Simulation summary

Compound; Symmetry; System; Theory; Remark; Workfunction [eV]
(100) Al₂ZnPtY surface; #107; d_slab = 12.2 Å; r2SCAN; -; 4.27
Hf2VSe3Te3; Cm; sheet, 2 layers; vdW-DF-cx; doubtful; 5.28
(110) Ag₈Ni surface; #139; d_slab = 6.0 Å; HSE06; -; 4.09
B19 WIr; Pmma; (110) surface, 8.2 Å film; r2SCAN+SOC; -; 4.59
(101) Pd₄BaGe₄ surface; #87; d_slab = 8.3 Å; r2SCAN; -; 3.05
(100) Al₂PdZr₂ surface; #127; d_slab = 9.7 Å; PBEsol; -; 3.57
(101̄0) MoSc₆As₂ surface; #189; d_slab = 6.3 Å; WC; doubtful; 2.37
(001) Sn₄Ni₂Pd surface; #12; d_slab = 10.1 Å; HSE06; -; 4.35
(110) Pd₃HfSc₂Ge₃ surface; #38; d_slab = 7.3 Å; r2SCAN+SOC; -; 4.35
Mg3RhAg2; P-3m1; (10-10) surface, 11.8 Å film; r2SCAN+D3(BJ)-ATM; -; 3.73
(112̄0) IrRu₃ surface; #187; d_slab = 8.1 Å; OFR2; -; 4.52
FeSi; -; (110) film, about 14 Å thick; PBEsol+SOC; -; 5.03
Ti2V2Mn; I4/mmm; (110) surface, 6.4 Å film; PBEsol; -; 4.71
(110) Ni₃CoFe surface; #63; d_slab = 13.8 Å; LDA; -; 4.53
(001) Sr₂P surface; #227; d_slab = 12.5 Å; MS-B86bl; -; 2.51
(101) ordered Ta₀.₅Nb₀.₅C surface; #141; d_slab = 4.0 Å; r2SCAN; -; 3.24
(110) AlPtY₂ surface; #123; d_slab = 12.5 Å; r2SCAN+D3(BJ)+SOC; -; 3.58
(110) CuScY surface; #107; d_slab = 7.0 Å; r2SCAN+D3(BJ)-ATM; -; 3.02
(101̄0) Zn₂Cu₇ surface; #189; d_slab = 18.0 Å; PBEsol; -; 4.81
(100) NbVO₄ surface; #35; d_slab = 13.1 Å; PBEsol; -; 4.64
(010) Ir₂CaB₂ surface; #70; d_slab = 6.9 Å; PBEsol; -; 4.46
(101) Au₂SiTe₄ surface; #121; d_slab = 10.4 Å; r2SCAN+SOC; -; 5.07
SnWNbS₆; #8; freestanding sheet, 2L; HSE06+D3(BJ); -; 5.95
(110) PtYbSb surface; #216; d_slab = 11.5 Å; HSE06; -; 3.69